First-principles data

| compound | case | theory | remark | adsorption energy with surface reaction, referenced to the gas-phase molecule (exothermic negative) [eV] |
|---|---|---|---|---|
| CO/Si(100)-(2×1)-H (one H bonded to each dimer atom) | coverage 0.85 per nm², reacted: its C on 2 Si, inserted into a surface bond, and in the surface 1 Si-Si bond opened | HSE06-D3//r2SCAN+rVV10 | not checked against measurements; other products may be lower | -0.25 |